First-principles data

Task: estimate the PW91 result for BaCaTi2O6 [Pm, monoclinic] (under an applied pressure of 8 GPa).
Answer: volume 11.9 Å³/atom